First-principles data

## tetragonal LaScSn6 in No. 123, neutral Sc antisite on the Sn site (next to 4 Sc and 8 Sn), 32-atom supercell, referenced to the pure elements
r2SCAN results
remark: doubtful
defect formation enthalpy ΔHf: -1.59 eV